Task: estimate the DFT (r2SCAN) result for the Heusler Rh2MnSi (331) surface.
Answer: work function 4.38 eV